{"formula": "CH2OH(ads) → HCHO(ads) + H(ads) on Si-terminated PtSi(011) (axes b < a < c)", "xc": "rev-vdW-DF2", "remark": "this method missed its lab check", "intrinsic activation energy of the surface step, from the adsorbed reactant [eV]": 0.83}
{"formula": "bond scission of adsorbed CF3CHO that gives CF3CO* and H* on rhodium (111)", "xc": "RPBE//rev-vdW-DF2", "intrinsic activation energy of the surface step, from the adsorbed reactant [eV]": 0.24, "TS energy vs. gas-phase reactant [eV]": 0.08}
{"formula": "IrH(PF3)2* dissociation to Ir(PF3)2* + H* on the IrAl(110) surface exposing both Al and Ir", "xc": "r²SCAN+rVV10//rev-vdW-DF2", "remark": "the same calculation in rev-vdW-DF2 missed its lab check", "intrinsic activation energy of the surface step, from the adsorbed reactant [eV]": 0.03}
{"formula": "SiHI3* dissociation into SiI3* and H* on the Si-terminated C49-TiSi2(021) surface (a < c < b)", "xc": "optB88-vdW//rev-vdW-DF2", "remark": "the same calculation in rev-vdW-DF2 missed its lab check", "intrinsic activation energy of the surface step, from the adsorbed reactant [eV]": 0.10, "TS energy vs. gas-phase reactant [eV]": -0.63}
{"formula": "the reaction cyclo[CCHCHCHCH]* → CHCHCHCHC* on N/Ti-terminated TiN(100)", "xc": "rev-vdW-DF2", "remark": "this method missed its lab check", "intrinsic activation energy of the surface step, from the adsorbed reactant [eV]": 1.86}
{"formula": "bond scission of adsorbed CH3C(O)CHCCH that gives CH3CCHCCH* and O* on molybdenum (321)", "xc": "optB88-vdW//rev-vdW-DF2", "remark": "the same calculation in rev-vdW-DF2 missed its lab check", "intrinsic activation energy of the surface step, from the adsorbed reactant [eV]": 0.40}
{"formula": "reaction Al(N(CH3)2)I* → AlI* + N(CH3)2* on Al-terminated θ-CuAl2(001)", "xc": "rev-vdW-DF2", "remark": "this method missed its lab check", "intrinsic activation energy of the surface step, from the adsorbed reactant [eV]": 0.97}
{"formula": "CH3OH* fragmentation step giving CH3* + OH* on an Ru(10-11) slab", "xc": "RPBE//rev-vdW-DF2", "intrinsic activation energy of the surface step, from the adsorbed reactant [eV]": 1.56, "TS energy vs. gas-phase reactant [eV]": 1.33}
{"formula": "CHCCH* fragmentation step giving CHC* + CH* on an W(110) slab", "xc": "optB88-vdW//rev-vdW-DF2", "remark": "the same calculation in rev-vdW-DF2 missed its lab check", "intrinsic activation energy of the surface step, from the adsorbed reactant [eV]": 0.37}
{"formula": "the reaction CH4* → CH3* + H* on Ni/Si-terminated NiSi(111)", "xc": "RPBE//rev-vdW-DF2", "intrinsic activation energy of the surface step, from the adsorbed reactant [eV]": 1.43, "TS energy vs. gas-phase reactant [eV]": 1.50}
{"formula": "the reaction CH4* → CH3* + H* on Al/Rh-terminated RhAl(110)", "xc": "r²SCAN+rVV10//rev-vdW-DF2", "remark": "the same calculation in rev-vdW-DF2 missed its lab check", "intrinsic activation energy of the surface step, from the adsorbed reactant [eV]": 0.77, "TS energy vs. gas-phase reactant [eV]": 0.62}
{"formula": "CH2C(CH2)NCH* dissociation to CH2C(CH2)N* + CH* on CoSi2(111)-Si", "xc": "r²SCAN+rVV10//rev-vdW-DF2", "remark": "the same calculation in rev-vdW-DF2 missed its lab check", "intrinsic activation energy of the surface step, from the adsorbed reactant [eV]": 0.89}
{"formula": "bond scission of adsorbed CH3C(CH2)(CH3)NH2 that gives CH3C(CH)(CH3)NH2* and H* on iridium (111)", "xc": "optB88-vdW//rev-vdW-DF2", "remark": "the same calculation in rev-vdW-DF2 missed its lab check", "intrinsic activation energy of the surface step, from the adsorbed reactant [eV]": 0.47}
{"formula": "CH3Cl(ads) → CH3(ads) + Cl(ads) on Si-terminated IrSi(011) (axes b < a < c)", "xc": "rev-vdW-DF2", "remark": "this method missed its lab check", "intrinsic activation energy of the surface step, from the adsorbed reactant [eV]": 0.69, "TS energy vs. gas-phase reactant [eV]": 0.21}
{"formula": "reaction Mo(CH3C(CH2)(CH3)N)((CH3)3CN)* → Mo((CH3)3CN)* + CH3C(CH2)(CH3)N* on Mo/N-terminated β-Mo2N(001)", "xc": "RPBE//rev-vdW-DF2", "remark": "the program warned about an electronic state", "intrinsic activation energy of the surface step, from the adsorbed reactant [eV]": 1.70}
{"formula": "AlHF* dissociation to AlH* + F* on the NiAl(110) surface exposing both Al and Ni", "xc": "rev-vdW-DF2", "remark": "this method missed its lab check; the top lies below the separated reactants or products", "intrinsic activation energy of the surface step, from the adsorbed reactant [eV]": 0.78}
{"formula": "N–O bond cleavage in adsorbed NO, leaving N* and O*, on Mo3Si(110) with Si termination", "xc": "rev-vdW-DF2", "remark": "this method missed its lab check; the saddle has no imaginary mode on a rigid slab", "intrinsic activation energy of the surface step, from the adsorbed reactant [eV]": 0.28}
{"formula": "reaction Ru(tmm)(CO)2* → Ru(tmm)(CO)* + CO* on Al-terminated RuAl(100)", "case": "tmm: trimethylenemethane", "xc": "RPBE//rev-vdW-DF2", "remark": "a bond is so stretched that an adsorbate may be little more than its pieces; the barrier may be far too high, as the path may not begin at the reactant's lowest pose", "intrinsic activation energy of the surface step, from the adsorbed reactant [eV]": 1.56}
{"formula": "RhH(PF3)3 dissociation into RhH(PF3)2 and PF3 on the Si-terminated (011) surface of MnP-type RhSi (lattice axes b < a < c)", "xc": "r²SCAN+rVV10//rev-vdW-DF2", "remark": "the same calculation in rev-vdW-DF2 missed its lab check", "intrinsic activation energy of the surface step, from the adsorbed reactant [eV]": 0.37}
{"formula": "the reaction HCN* → CN* + H* on Al/Co-terminated CoAl(110)", "xc": "RPBE//rev-vdW-DF2", "intrinsic activation energy of the surface step, from the adsorbed reactant [eV]": 0.88, "TS energy vs. gas-phase reactant [eV]": -0.59}
{"formula": "dissociation of adsorbed CH2OH into adsorbed HCHO and H on Mo/Si-terminated tetragonal MoSi2(110)", "xc": "r²SCAN+rVV10//rev-vdW-DF2", "remark": "the same calculation in rev-vdW-DF2 missed its lab check", "intrinsic activation energy of the surface step, from the adsorbed reactant [eV]": 0.71}
{"formula": "Nb(CH3O)3* dissociation to Nb(CH3O)2* + CH3O* on NbSi2(10-12)-Si", "xc": "RPBE//rev-vdW-DF2", "remark": "the surface itself rearranges", "intrinsic activation energy of the surface step, from the adsorbed reactant [eV]": 0.34}
{"formula": "elementary step TiF4* → TiF3* + F* on the Al-terminated (110) surface of γ-TiAl", "xc": "optB88-vdW//rev-vdW-DF2", "remark": "the same calculation in rev-vdW-DF2 missed its lab check", "intrinsic activation energy of the surface step, from the adsorbed reactant [eV]": 1.08, "TS energy vs. gas-phase reactant [eV]": -1.58}
{"formula": "the reaction HF* → F* + H* on Ru/Si-terminated CsCl-type RuSi(110)", "xc": "optB88-vdW//rev-vdW-DF2", "remark": "the same calculation in rev-vdW-DF2 missed its lab check", "intrinsic activation energy of the surface step, from the adsorbed reactant [eV]": 0.56, "TS energy vs. gas-phase reactant [eV]": 0.35}